DFT results

PBEsol gives ZnMgO2 in C2/m (at 8 GPa) a harmonic mean of the directional hole effective masses of 1.019 m_e. r²SCAN gives RuNbLiSi in F-43m a harmonic mean of the directional hole effective masses of 0.589 m_e, a polycrystalline shear modulus in the Voigt-Reuss-Hill approximation of 95.27 GPa, a VRH Young's modulus of 244.9 GPa, a C11 of 270.5 GPa and a C12 of 150.3 GPa. mBEEF predicts that Sr2B2O5 in Immm has a harmonic mean of the directional hole effective masses of 1.796 m_e. PBEsol gives InSiGe2C3N in Pm a harmonic mean of the directional hole effective masses of 0.515 m_e, a polycrystalline shear modulus in the Voigt-Reuss-Hill approximation of 123.1 GPa, a VRH Young's modulus of 300.4 GPa, a Poisson's ratio ν_H in the Hill approximation of 0.220 and a Vickers hardness (empirical model) of 18.59 GPa. HSE06+D3(BJ) predicts that C16H4Cl4N4 in P-1 (remark: doubtful) has a harmonic mean of the directional hole effective masses of 1.397 m_e. PBEsol gives α-CdP2 (+2% biaxial strain in the (100) plane, other dimensions held) a harmonic mean of the directional hole effective masses of 0.568 m_e, an E_strained − E_unstrained of 7.352 meV per atom and an average in-plane stress (tensile positive) of 2.501 GPa. rVV10 gives C11H7N in P21 a harmonic mean of the directional hole effective masses of 2.710 m_e. PBEsol predicts that SnTa2O6 in C2/c has a harmonic mean of the directional hole effective masses of 1.070 m_e. LDA predicts that MoRb2OCl5 in I4mm (-1% biaxial strain in the (110) plane) (remark: doubtful: the gap is so narrow that the bands may be inverted) has a harmonic mean of the directional hole effective masses of 2.207 m_e. r²SCAN predicts that Ca2TiO3F2 in P4/nmm (on the lattice of Sr2TiO3F2) has a harmonic mean of the directional hole effective masses of 1.475 m_e. r²SCAN predicts that Ni2TiZrSi2 in P-4m2 (on the lattice of ZrTiPt2Si2) has a harmonic mean of the directional hole effective masses of 0.732 m_e, a polycrystalline shear modulus in the Voigt-Reuss-Hill approximation of 61.76 GPa, a VRH Young's modulus of 144.5 GPa, a C11 of 159.4 GPa and a C12 of 25.49 GPa. SCAN gives Al4InP4Sb in R3m a harmonic mean of the directional hole effective masses of 0.280 m_e.